Calculated properties

crystal & case & functional & remark & nuclear quadrupole coupling constant C_Q of ⁷¹Ga [MHz] \\
\hline
a-InGaZnO4 cooled at a rate of 270 × 10¹² K/s & Ga atom (bonded to 6 O; 3.53 Å from the defect) at an O vacancy holding one H (charge -1; as H on metal; the missing O was bonded to 2 In and 2 Zn; nearest metals Zn at 1.7 Å, Zn at 1.9 Å, In at 2.7 Å, In at 2.7 Å and Ga at 3.2 Å) & HSE06 on r2SCAN geometries & such values missed their lab check; a learned potential made the glass; metals trap two of the electrons, and in HSE06 such forms are almost never as stable as charge +1; includes a lasting rearrangement of the glass; the sign means little, as η is near 1 & -4.1 \\